DFT results

| crystal | case | method | remark | Rh 3d5/2 core-electron binding energy (CEBE) from E_F on a scale anchored to one measured line [eV] | XPS chemical shift of Rh 3d5/2 from the substrate component [eV] |
|---|---|---|---|---|---|
| bare Rh(111) | surface Rh atom (bonded to 9 Rh, and to Ta of the adsorbate; level with the adsorbate-free surface's top heavy atom) beside intact adsorbed TaF5, coverage 1.01 per nm² | PBEsol ΔSCF on r²SCAN+rVV10 geometries | its lab check passed, but had no case like this | 306.80 | -0.42 |